DFT results

With r2SCAN+U, we obtain for triclinic Bi2MnInO6 [P1] an effective density of valence states at 300 K of 4.7e+19 per cm³, a distance to the next valence band of its spin of 0.62 eV and a distance to the valence top of the other spin of 0.62 eV.
Calculations on hexagonal ScMnGe [P-62m] with DFT-r2SCAN yield a states at the Fermi level of 0.61 per eV per atom.
With r2SCAN+rVV10, we obtain for orthorhombic Cs2ZnSiSe4 [Fddd] a hole mass (along a) of 0.86 m_e, a hole mass (along c) of 1.6 m_e and a hole mass (along b) of 3.1 m_e.
With r2SCAN+U, we obtain for trigonal BaYPuO6 [P-31c] a mean Bader charge (Ba) of 1.69 e, a mean Bader charge (Y) of 2.23 e, a mean Bader charge (Pu) of 2.74 e and a mean Bader charge (O) of -1.11 e.
With DFT-r2SCAN, we obtain for hexagonal Ti5AlSn3 [P6_3/mcm] a states at the Fermi level of 0.61 per eV per atom.
Calculations on tetragonal PtCu2Zn4 [I4/mmm] with DFT-r2SCAN yield a plasma frequency of 5.24 eV, a rms Fermi velocity of 7.91 ×10⁵ m/s, a resistivity times mean free path of 15.5 ×10⁻¹⁶ Ω m², a lowest plasma frequency of 4.67 eV, a highest plasma frequency of 6.21 eV and a resistivity times mean free path along best axis of 12.3 ×10⁻¹⁶ Ω m².
With r2SCAN+rVV10, we obtain for monoclinic C18H8Cl2CuI2N2O2 [P2_1/c] a nearest neighbours (H–C) of 1.08 Å, a nearest neighbours (C–O) of 1.30 Å, a nearest neighbours (N–C) of 1.32 Å, a nearest neighbours (C–C) of 1.37 Å, a nearest neighbours (C–Cl) of 1.74 Å and a nearest neighbours (Cu–O) of 1.92 Å.
With r2SCAN+U, we obtain for rhombohedral CeCr2VO6 [R3] a calculated least direct gap of 0.44 eV.
With DFT-HSE06, we obtain for monoclinic Li3SmDy2Se6 [C2/m] (remark: 4f levels left out) a calculated least direct gap of 2.88 eV.
With r2SCAN+rVV10, we obtain for Ba3ScBi3 [Cmce] an energy above hull of 8 meV/atom, a cohesive energy of 3.75 eV/atom, a density of 6.10 g/cm³ and a formation energy with spin-orbit coupling of -1.087 eV/atom.
With r2SCAN+U, we obtain for Ni2Ti3V(PO4)6 [P1] a distance to the next valence band of its spin of 2.58 eV and a distance to the valence top of the other spin of 0.92 eV.
Calculations on orthorhombic Y2NiSe [Cmcm] with DFT-r2SCAN yield an electrons per atom (filled shells, Y 4d) of 2.1, a band centre from the Fermi level (filled shells, Y 4d) of -2.53 eV, an electrons per atom (filled shells, Ni 3d) of 8.9, a band centre from the Fermi level (filled shells, Ni 3d) of -1.79 eV, an electrons per atom (filled shells, Se 4p) of 4.6 and a band centre from the Fermi level (filled shells, Se 4p) of -4.75 eV.
With DFT-r2SCAN, we obtain for tetragonal MgNi8 [I4/mmm] a site moments (Mg) of -0.04 μB.
Calculations on triclinic C38H30N2O2 [P-1] with r2SCAN+rVV10 yield a field gradient Vzz (O) of -17.3 ×10²¹ V/m², a field gradient's asymmetry (O) of 0.90, a quadrupole coupling size (O) of 10.7 MHz, a highest NQR line (O) of 2.88 MHz, a field gradient Vzz (N) of -9.96 ×10²¹ V/m² and a field gradient's asymmetry (N) of 0.30.
Calculations on rhombohedral Ni2AuSi4 [R-3m] with DFT-r2SCAN yield a states at the Fermi level of 0.20 per eV per atom.
With DFT-r2SCAN, we obtain for CuIn5S8 [C2] a mean Bader charge (Cu) of 0.54 e, a mean Bader charge (In) of 1.31 e and a mean Bader charge (S) of -0.89 e.
With DFT-r2SCAN, we obtain for NaAlMo2O8 [C2/c] an electrons per atom (filled shells, Al 3p) of 0.6, a band centre from the valence band top (filled shells, Al 3p) of -4.22 eV, an electrons per atom (filled shells, Mo 4d) of 3.4, a band centre from the valence band top (filled shells, Mo 4d) of -3.65 eV, an electrons per atom (filled shells, O 2p) of 4.8 and a band centre from the valence band top (filled shells, O 2p) of -2.00 eV.
Calculations on Sc3FeZn2 [P4/mmm] with DFT-r2SCAN yield a mean Bader basin volume (Sc) of 12.0 Å³, a mean Bader basin volume (Fe) of 23.0 Å³ and a mean Bader basin volume (Zn) of 24.1 Å³.
With r2SCAN+rVV10, we obtain for cubic In3GaBi4 [P-43m] an elastic constant (C11) of 32.0 GPa, an elastic constant (C12) of 19.0 GPa and an elastic constant (C44) of 9.0 GPa.
Calculations on tetragonal SrGeN [P4/nmm] with DFT-HSE06 yield a calculated band gap of 0.00 eV.
With r2SCAN+rVV10, we obtain for ZrNb6Cl18 [R-3] a formation energy of -1.73 eV per atom.
With DFT-r2SCAN, we obtain for monoclinic Sr2Pd3Ga9 [C2/c] a volume of 18.1 Å³ per atom.
With r2SCAN+rVV10, we obtain for monoclinic FrReBr6 [C2/c] a states at the Fermi level per eV per atom of its element (Re 5d) of 1.88 and a states at the Fermi level per eV per atom of its element (Br 4p) of 0.40.
With DFT-r2SCAN, we obtain for monoclinic Y2ScAu6 [C2/m] a unscreened plasma energy of free electrons of 3.53 eV, a least unscreened plasma energy over polarisations of 3.29 eV, a lowest plasmon of 11.38 eV, a plasmonic quality −ε1/ε2 at 633 nm of 0.03, a sunlight absorbed by an opaque piece of 45 % and a daylight through a 10 nm film of 33 %.
Calculations on TaSbSe4 [C2/m] with r2SCAN+rVV10 yield a reflectance (450 nm) of 33 %, a reflectance (550 nm) of 35 %, a reflectance (633 nm) of 42 % and a reflectance (650 nm) of 43 %.
Calculations on RbLiLa2Se4 [Cmcm] with r2SCAN+rVV10 yield an electron mass (along a) of 0.39 m_e, an electron mass (along b) of 0.85 m_e and an electron mass (along c) of 2.3 m_e.
With r2SCAN+rVV10, we obtain for monoclinic C14H12F2MgO6 [P2_1/c] a formation energy of -0.67 eV per atom.
Calculations on monoclinic Ba2SrCa3Te6 [C2/m] with r2SCAN+rVV10 yield an elastic constant (C44) of 36.0 GPa, an elastic constant (C55) of 19.4 GPa, an elastic constant (C66) of 17.2 GPa, an elastic constant (C15) of 8.1 GPa, an elastic constant (C25) of -4.7 GPa and an elastic constant (C35) of -4.6 GPa.
With r2SCAN+rVV10, we obtain for orthorhombic SrLaAuTe3 [Cmcm] an energy above hull of 45 meV/atom, a cohesive energy of 4.37 eV/atom, a density of 6.95 g/cm³ and a formation energy with spin-orbit coupling of -1.447 eV/atom.
Calculations on monoclinic KTlV2O6 [C2/c] with DFT-r2SCAN yield a field gradient Vzz (K) of 0.84 ×10²¹ V/m², a field gradient's asymmetry (K) of 0.93, a quadrupole coupling size (K) of 1.23 MHz, a highest NQR line (K) of 0.698 MHz, a field gradient Vzz (Tl) of 8.60 ×10²¹ V/m² and a field gradient's asymmetry (Tl) of 0.88.
Calculations on monoclinic GaHCl2 [C2/c] with r2SCAN+rVV10 yield an energy above hull of 23 meV/atom, a cohesive energy of 2.92 eV/atom and a density of 2.71 g/cm³.
With r2SCAN+rVV10, we obtain for monoclinic C4H12O3P2 [C2/c] a distance to the next valence band of 0.00 eV.